DFT results

B1 S3 Sc1 (space group R3̄, no. 148) by DFT-r2SCAN => shear modulus 18 GPa, Young's modulus 45 GPa
Co3 Cu2 Pt1 (space group P3̄m1, no. 164) by DFT-r2SCAN => shear modulus 80 GPa, Young's modulus 213 GPa
C1 Se1 Ta2 (space group P3m1, no. 156) by DFT-r2SCAN => shear modulus 52 GPa, Young's modulus 126 GPa
Ga1 Mn1 Pd1 Rh1 (space group I4̄m2, no. 119) by DFT-r2SCAN => shear modulus 72 GPa, Young's modulus 189 GPa